DFT results

r²SCAN+D3(BJ)-ATM run on alpha-quartz silicon dioxide finished: static dielectric constant κ = 4.5 [experiment: static permittivity 4.5 (quartz, at 1.8 GHz)]